First-principles data

| compound | case | functional | remark | distance of the departing nitrogen atom from the attacked silicon atom [Å] | interatomic distance from the attacked Si center to the Cl of the reacting molecule [Å] | separation of the migrating hydrogen from the molecule-derived chlorine [Å] | distance of the transferred hydrogen atom from the leaving nitrogen atom [Å] |
|---|---|---|---|---|---|---|---|
| amorphous Si2N2O | reaction Si-N + HCl → Si-Cl + H-N of one molecule with one Si-N bond, at one 1.73 Å bond picked for a low transition state, with the attacked Si bonded to 1 O and 3 N, and the leaving N to 3 Si at angles of 93° and 156° to the bond, at the transition state | r2SCAN+rVV10 | a learned potential made the glass; the attacked bond doesn't fully break; a higher saddle may lie on the way | 1.90 | 2.78 | 1.73 | 1.12 |